{"formula": "hydrogen-passivated Ge(100)-2×1 surface with one hydrogen atom on each dimer atom", "case": "etch step (*Ge)2(*GeH)Ge• + CF4(g) → (*Ge)2(*GeH)GeF + CF3(g) (the dangling bond taking F from CF4), 1.28 nm² cell", "xc": "HSE06-D3(BJ)//r2SCAN+rVV10", "remark": "its k-points omit Γ, so the gap may be too wide", "vacuum-aligned lowest unoccupied level of the product slab, free of gaseous products [eV]": -3.67}